{"formula": "NC(O)O(ads) → CO₂(ads) + N(ads) on the Cu(111) surface", "xc": "harmonic transition-state theory on rev-vdW-DF2", "remark": "this method missed its lab check on barriers", "200 °C forward rate constant, log10(k/s⁻¹)": 8.1, "300 °C forward rate constant, log10(k/s⁻¹)": 9.0, "400 °C forward rate constant, log10(k/s⁻¹)": 9.7, "log10(k_rev/s⁻¹) at 300 °C, per site at unit coverages": 9.2}
{"formula": "Cu in place of one Sc atom 2.6 Å below the Sc-terminated ScSi(010) surface", "case": "axes c < a < b", "xc": "r2SCAN+rVV10 on rescaled rev-vdW-DF2 geometries", "remark": "the same calculation in rev-vdW-DF2 missed its lab check on pure metals; reference state: run without spin, though it may be magnetic", "segregation energy relative to the equivalent site 4.8 Å below the surface (negative if this site is favored) [eV]": -0.03}
{"formula": "hafnon (HfSiO₄)", "case": "La on the Hf site, in its lowest form at each charge", "xc": "DD-r2SCAN", "remark": "not checked against measurements", "defect relaxation volume for q = 0 [Å^3]": 18.6}
{"formula": "Si(001) 2×1 surface without co-adsorbates", "case": "reaction GeH2* → Ge* + H2(g) (elimination from an adsorbed fragment; the group's H leaves with one of its own H atoms) bridging neighbouring atoms of two dimers in one row (Si and Si), 2.36 nm² cell", "xc": "HSE06-D3(BJ)//r2SCAN+rVV10", "remark": "not checked against measurements; a state with two lone dangling bonds may have a lower, spin-polarized form; includes a rearrangement after desorption", "energy cost of desorbing the gaseous product from the surface [eV]": -0.52}
{"formula": "electron-attachment-induced fragmentation of vapor-phase SnFCl₂ into SnFCl⁻ and neutral Cl", "xc": "r2SCAN-D4//ωB97X-D3(BJ)", "remark": "not checked against measurements", "thermochemical threshold Eth(0 K) [eV]": 0.49}
{"formula": "aqueous [Ge(OH)₃(H₂O)₂]⁺/[Ge(OH)₃]⁻ redox couple (2 e⁻, 2 H₂O released on reduction)", "xc": "PBE0-D3(BJ)/SMD//B3LYP-D4 with 12 explicit outer waters", "remark": "the method's mean absolute error on like measurements is 0.19 V", "standard electrode potential vs SHE [V]": -0.40}
{"formula": "clean (110) facet of W", "case": "tetrakis(dimethylamido)hafnium adsorbed on a full inhibitor layer of 1,2,4-triazole (bound by triazole → C2H3N3*; 2.7 per nm²), 1.48 nm² cell", "xc": "transition-state theory on optB88-vdW//r2SCAN+rVV10", "remark": "not checked against measurements; with estimated vibrations", "Ea(molecular desorption, 250 °C) in the Arrhenius rate law [eV]": 1.59, "log10 of the first-order rate constant for molecular desorption in s⁻¹ at 150 °C": 4.7, "log10 of the first-order rate constant for molecular desorption in s⁻¹ at 250 °C": 8.4, "log10 of the first-order rate constant for molecular desorption in s⁻¹ at 350 °C": 10.8}
{"formula": "amorphous In-Ga-Zn-O (In:Ga:Zn = 3:2:1)", "case": "O atom (bonded to 3 In and 1 Zn; 3.06 Å from the defect) at interstitial H (charge -1; as a hydroxyl; nearest metals Zn at 2.6 Å, Ga at 2.6 Å, In at 2.8 Å, Ga at 2.9 Å and Zn at 3.3 Å)", "xc": "HSE06 on r2SCAN geometries", "remark": "such values missed their lab check; a learned potential made the glass; metals trap two of the electrons, and in HSE06 such forms are almost never as stable as charge +1; includes a lasting rearrangement of the glass", "C_Q (e²qQ/h) of ¹⁷O [MHz]": 1.69}
{"formula": "initially bare Ru(0001), then modified (added H: 5.3 per nm²)", "case": "recoil ejection of H from the surface, kick along the outward normal to the H atom, which has 3 H-Ru bonds to the surface and is outermost, 0.76 nm² cell at 0 K", "xc": "r2SCAN+rVV10 on r2SCAN geometries", "remark": "the same calculation in r2SCAN missed its lab check on differences between elements' cohesive energies", "unrelaxed removal energy of neutral H (all atoms fixed) [eV]": 2.99}
{"formula": "reaction MoH(NH3)Cp2* → MoH(NH2)Cp2* + H* on Mo/N-terminated β-Mo2N(001)", "xc": "rev-vdW-DF2", "remark": "this method puts whole depositions too far uphill", "ΔE_rxn (species adsorbed separately) [eV]": -0.80}
{"formula": "the gas-phase dissociative electron attachment e⁻ + BaF2 → BaF⁻ + F", "xc": "r2SCAN-D4//ωB97X-D3(BJ)", "remark": "not checked against measurements", "thermochemical threshold Eth(0 K) [eV]": 5.43}
{"formula": "4H-SiC", "sg": "P6₃mc, #186", "case": "Ga on the C site, on the 2b site with 4 Si neighbours at a mean 1.88 Å", "xc": "r2SCAN with HSE06 band edges", "remark": "this method missed its lab check", "lowest stable charge state [e]": -1}
{"formula": "gaseous RhO3", "case": "name: rhodium trioxide", "xc": "ωB97M-V//ωB97X-D3(BJ)", "remark": "not checked against measurements; spin-contaminated; a ground state's spin is unsure", "adiabatic ionisation energy [eV]": 11.35}
{"formula": "beta-Ga₂O₃", "case": "W on the Ga site, on the Ga site with 6 O neighbours at a mean 2.00 Å, net spin 2 μB at charge +1 and 3 μB at charge 0", "xc": "r2SCAN", "remark": "one charge would lose its carrier to a band; from an extrapolated curve; such barriers missed their lab check, and real ones can be far lower", "classical electron capture barrier at charge +1 from the configuration coordinate diagram [eV]": 0.31, "Eb (Marcus), electron capture, q = +1 [eV]": 0.31}
{"formula": "ZnInGaO₄", "sg": "R3m, #160", "case": "Ge on the In site, ordered model, charge +1, no free-carrier scattering, averaged over directions", "xc": "HSE06 (partly with r2SCAN force constants) + T-matrix and Boltzmann transport", "remark": "the same calculation in r2SCAN missed its lab check on dopants that give free carriers; the defect's scattering is probably a little low; the real, disordered material conducts heat much less well", "threshold defect concentration (10% decrease in lattice thermal conductivity κ_lat, 300 K) [cm⁻³]": 1.4e+20}
{"formula": "a-SiO₂ (normal density, bond-switching model)", "case": "one H2O molecule", "xc": "rev-vdW-DF2 on r2SCAN+rVV10 geometries", "remark": "not checked against measurements; the glass is a bond-switching model", "solution energy E_sol at the lowest-energy site (gas-phase reference, negative = bound, median over 5 simulation cells) [eV]": -0.48}
{"formula": "the second intermediate in the aqueous cleavage of the In-P bond of In(OH)2(H2O)-PH2 (a cluster model of InP) by acetic acid", "case": "3 further explicit waters, etchant at 1 mol/L, a path on which the metal first binds the new group; at this point: with the bond whole and a new group other than water on the metal", "xc": "ωB97M-V/SMD//B3LYP-D4", "In-P Wiberg bond order (bond to the leaving group)": 0.47, "IAO-derived charge of the indium center [e]": 1.44, "leaving P atom charge (IAO) [e]": 0.21}
{"formula": "rutile TiO₂", "case": "Zn on the Ti site, charge -2, atom: Ti with 6 O at 1.88 to 2.00 Å, 2.9 Å from the defect", "xc": "HSE06 ΔSCF on r2SCAN geometries", "remark": "such values missed their lab check, which had only other elements", "Ti 2p BE shift vs. pristine crystal [eV]": -0.22}
{"formula": "second transition state in the aqueous cleavage of the Si-O bond of Si(OH)3-OH by HF2⁻", "case": "no further explicit waters, etchant at 1 mol/L, associative path; at this point: Si-O breaks and H transfer", "xc": "ωB97M-V/SMD//B3LYP-D4", "Si-O Wiberg bond order (bond to the leaving group)": 0.38, "IAO-derived charge of the silicon center [e]": 1.93, "leaving O atom charge (IAO) [e]": -0.78}
{"formula": "anatase TiO₂:Mg (1 Mg replacing Ti, 1 O vacancy, 8-formula-unit cell)", "case": "lowest arrangement found, stress-free, space group Cm, the ideal anatase cell's axes a ≤ b, single domain at 0 K and fixed strain", "xc": "r2SCAN+rVV10 with PBEsol's Born charges and ε∞", "remark": "this method missed its lab check; the anatase cell is probably only metastable; seems to include a switch that may be irreversible; the cell is polar, so this may be a frozen ferroelectric's response", "large-signal permittivity along b over ±1 MV/cm": 81.6, "induced polarization ΔPb at 1 MV/cm (E ∥ b, polarity with the weaker response) [μC/cm²]": 3.78, "energy-storage density W at E = 1 MV/cm (E ∥ b, stiffer polarity) [J/cm³]": 1.70, "field-induced polarization at 1 MV/cm along b in the softer sense [μC/cm²]": 10.50, "stored energy density at 1 MV/cm along the b axis for the softer field polarity [J/cm³]": 3.93}
{"formula": "*CH₂NH → *CH₂N + *H on the Al/Rh-terminated RhAl(110) facet", "xc": "r2SCAN+rVV10//rev-vdW-DF2", "remark": "the same calculation in rev-vdW-DF2 missed its lab check", "barrier height from the adsorbed reactant to the transition state [eV]": 0.83, "apparent activation energy relative to the gas-phase reactant [eV]": -0.70}
{"formula": "zinc-blende Ge₀.₅Si₀.₅", "sg": "F4̄3m, #216", "case": "Sr on the Ge site", "xc": "DD-RSH-CAM", "remark": "not converged with the cell's size", "emission bandwidth at 300 K for electron capture by a center of charge 0 [eV]": 0.21}
{"formula": "a free-standing (11-20) film of 10 cation layers cut from wurtzite (P63mc) GaN", "case": "with 3 HF taken up on each face per 29 Å² cell", "xc": "r2SCAN+rVV10", "remark": "the same calculation in HSE06 missed its lab check; some molecules are loosely bound and turn easily; sensitive to the arrangement of H; the k-mesh can miss a band edge", "IE from the bulk valence band edge (higher-E_vac face) [eV]": 7.76, "ionization energy (IE) from the bulk VBM to the lower of the two faces' vacuum levels [eV]": 6.50}
{"formula": "Si dangling bond (backed by three O) with As in place of the Si near the interface of SiO2 on Si(001)", "case": "3.1 Å into the amorphous SiO2 from interface 1", "xc": "r2SCAN", "remark": "one site in one model; shallow levels aren't counted", "defect charge stable across the Si bandgap [e]": 0.00}
{"formula": "dissociation of adsorbed acac into adsorbed CH₃C(O)CHC(CH₂)O and H on Ni(111)", "case": "acac: acetylacetonate", "xc": "harmonic transition-state theory on r2SCAN+rVV10//rev-vdW-DF2", "remark": "the same calculation in rev-vdW-DF2 missed its lab check on barriers", "200 °C forward rate constant, log10(k/s⁻¹)": 5.8, "300 °C forward rate constant, log10(k/s⁻¹)": 7.2, "400 °C forward rate constant, log10(k/s⁻¹)": 8.2, "log10(k_rev/s⁻¹) at 300 °C, per site at unit coverages": 5.2}
{"formula": "Ir₅Sn₇", "sg": "I4mm, #107", "case": "r2SCAN structure", "xc": "HSE06 + Boltzmann transport with a constant relaxation time", "remark": "the same calculation in r2SCAN missed its lab check on Hall coefficients for a constant mean free path", "295 K ordinary Hall coeff. (low field, B along a, − for electrons, + for holes) [×10⁻¹⁰ m³/C]": 13.6, "initial slope dρ_H/dB of the ordinary Hall resistivity at 295 K for B ∥ c (negative if electron-like) [×10⁻¹⁰ m³/C]": 12.9, "ordinary RH at 295 K (low-field limit, directional average, negative if electron-like) [×10⁻¹⁰ m³/C]": 13.4}
{"formula": "AlN", "case": "Co on the Al site, in its lowest form at each charge", "xc": "HSE06", "remark": "not checked against measurements", "lowest diagonal component of the elastic dipole tensor in its principal axes, for charge state -1 and a Fermi level at the valence band edge (positive if it swells the crystal) [eV]": -0.4, "elastic dipole P_mid (intermediate eigenvalue, positive for outward expansion of the crystal), charge -1, EF = VBM [eV]": 9.3, "P1 in the -1 charge state for EF = Ev (elastic dipole principal values ordered P1 ≥ P2 ≥ P3, positive for dilatation of the crystal) [eV]": 9.3}
{"formula": "Al(C₂H₅)F₂ adsorbate on Al₃Ti(110), Al-terminated", "xc": "optB88-vdW//rev-vdW-DF2", "remark": "the same calculation in rev-vdW-DF2 missed its lab check on binding energies", "harmonic Gibbs free energy of adsorption at 10 Pa and 200 °C [eV]": -0.58, "harmonic Gibbs free energy of adsorption at 10 Pa and 300 °C [eV]": -0.30, "harmonic Gibbs free energy of adsorption at 10 Pa and 400 °C [eV]": -0.02}
{"formula": "amorphous In-Ga oxide (In:Ga = 1:5)", "case": "Ga atom (bonded to 5 O; 3.94 Å from the defect) at interstitial H (charge -1; as H on metal; nearest metals Ga at 1.7 Å, Ga at 1.8 Å, Ga at 2.3 Å, Ga at 2.8 Å and In at 3.3 Å)", "xc": "r2SCAN", "remark": "not checked against measurements; a learned potential made the glass; usually not the lowest form at this charge; without the cell's charged background, about 0.2 eV higher per unit of positive charge; with the core hole its sign may differ", "initial-state ΔBE(Ga 1s) vs. the Ga mean in the defect-free film [eV]": 0.15, "initial-state contribution to the Ga 1s binding energy shift, referenced to the same atom with no defect present [eV]": -0.32}
{"formula": "wurtzite Al0.75Sc0.25N with Zr on 12.5% of the cation sites and compensating vacancies on 4.17% of the cation sites", "case": "stress-free, one quasi-random Al28Sc12Zr6N48 cell", "xc": "r2SCAN", "static relative permittivity εr normal to c at constant strain": 10.36, "κ33 (static, fixed strain)": 17.44}
{"formula": "single gas-phase pair of neutral Zn and Pt atoms", "case": "lowest electronic state found, positive if the Pt end is positive", "xc": "scalar-relativistic r2SCAN", "dipole moment at a separation of 1.4 Å [D]": -0.13, "dipole moment at a separation of 1.5 Å [D]": -0.55, "dipole moment at a separation of 1.6 Å [D]": -0.84, "dipole moment at a separation of 1.8 Å [D]": -1.21, "dipole moment at a separation of 2 Å [D]": -1.42, "dipole moment at a separation of 2.2 Å [D]": -1.13}
{"formula": "gas-phase reaction AlMeCl2(NH3) → AlMeCl2 + NH3", "xc": "a collision-limit estimate on PBE0-D3(BJ)", "remark": "not checked against measurements", "log10 of the upper-bound first-order rate constant (s⁻¹) in the high-pressure limit at 200 °C": 2.4, "log10 of the upper-bound first-order rate constant (s⁻¹) in the high-pressure limit at 300 °C": 4.9, "log10 of the upper-bound first-order rate constant (s⁻¹) in the high-pressure limit at 400 °C": 6.7}